Task: estimate the rSCAN result for L12 Fe3Al (space group Pm-3m).
Answer: DOS within ~0.4 eV of EF 0.450 states/eV per atom, spin polarization around the Fermi energy -46.81 % and highest spin magnetic moment among all atomic sites 2.518 μ_B
Experiment gives Fe3Al (D03, Fm-3m) an ordered moment of 2.14 μB (for Fe, the other Fe site, not Fe1).

Q: What does DFT (PBEsol) give for Co substituting for Ni in NiZnAs (space group F-43m) (1 in 8)?
A: The DOS within ~0.4 eV of EF is 0.486 states/eV per atom.

Task: estimate the MS-B86bl result for LaMgRu (space group P31m).
Answer: DOS within ~0.4 eV of EF 0.597 states/eV per atom

Task: estimate the HSE06 hybrid DFT result for a Co-for-Fe substitution in FeNiPt2 (space group P4/mmm) (25% Co).
Answer: DOS within ~0.4 eV of EF 0.255 states/eV per atom, spin polarization around the Fermi energy -18.50 %, total spin moment ms of the cell 20.7 μ_B and highest spin magnetic moment among all atomic sites 3.709 μ_B